Calculated properties

RPBE//r2SCAN+rVV10 run on TiN(111), with a full layer of O in the places of the next N, and H on one O in three, carrying the product of O-H* + Mo(NMe2)4 → O-Mo(NMe2)3* + HNMe2, reaction Mo(NMe2)3* + H2 → MoH(NMe2)2* + HNMe2, 0.93 nm² cell (remark: not checked against measurements; the gaseous product is hardly bound there; the precursor's own reaction is doubtful) finished: ΔE, separated reactants → adsorbed products = 0.80 eV
optB88-vdW//r2SCAN+rVV10 run on F/NH-terminated amorphous Si3N4 (4.3 F nm⁻², 4.3 NH nm⁻²), reaction N-H* + Ru(EtCp)2 → N-Ru(EtCp)* + EtCpH (Ru(EtCp)2 = bis(ethylcyclopentadienyl)ruthenium), lateral cell area: 1.16 nm² (remark: not checked against measurements; its edge-sharing tetrahedra may be unusually reactive; one patch of a glass that a learned potential made; the slab has a lower form) finished: ΔE, separated reactants → adsorbed products = 0.31 eV, reaction energy between isolated reactants and isolated products = 2.11 eV, energy cost of desorbing the volatile by-product = 1.80 eV